With r²SCAN's bands fitted to HSE06's (with spin-orbit coupling), we obtain for Cu2 Te4 Tl2 Zr1 (C222) a band gap used in the calculation (HSE06 with spin-orbit coupling) of 0.82 eV.
With PBE0, we obtain for Ba2 O5 Sc2 (Pbam) a calculated minimum direct energy gap of 5.06 eV, a calculated band-gap energy (incl. SOC) of 4.90 eV, a crystal density of 5.27 g/cm^3 and a signed distance to the hull of all other phases (positive above) of 17 meV/atom.
Calculations on ThGe (Fm-3m) with DFT-r2SCAN yield an E_f of -0.92 eV/atom.
With DFT-HSE06, we obtain for In1 Se3 (P1) a net magnetic moment μ of 0.00 μB/atom.
Calculations on Fe1 O10 P2 Ti2 (P21/c) with r²SCAN+U yield an atomic volume of 11.7 Å3/atom.
Calculations on geikielite (MgTiO3) with DFT-HSE06 yield a net magnetic moment μ of 0.00 μB/atom.
With r²SCAN+U, we obtain for Cs2 F6 Mo1 Tl1 (Fm-3m) an E_f of -2.78 eV/atom.
Calculations on Rh2Pt5 (C2/m) with DFT-r2SCAN yield a crystal density of 18.73 g/cm^3, a signed distance to the hull of all other phases (positive above) of 4 meV/atom, an E_coh per atom of 5.63 eV/atom and a density of states at the Fermi level of 1.24 per eV per atom.
Calculations on B2 Cr1 (R-3m) with DFT-r2SCAN (remark: the magnetic order is undecided) yield a net magnetic moment μ of 0.00 μB/atom.
Calculations on a (11-21)-oriented surface of Hf6 Ni1 Sb2 (P-62m) (no spin) with DFT-r2SCAN yield a γ_surf of 1.78 J/m2.
Calculations on B6 Ca6 Mn1 O18 Y1 (P-1) with Boltzmann equation in r²SCAN+U (remark: without scattering by spins) yield a ratio of maximum to minimum directional lattice thermal conductivity at 300 K from the Boltzmann transport equation with r2SCAN+U of 1.25, a r2SCAN+U BTE phonon thermal conductivity κph in the direction of poorest heat conduction at 300 K of 1.13 W m⁻¹ K⁻¹ and a r2SCAN+U direction-averaged lattice thermal conductivity κL at 300 K of 1.24 W m⁻¹ K⁻¹.
Calculations on Sc3AsTe2 (C2/c) with linear response in r²SCAN yield a dimensionless e-ph coupling constant of 0.32.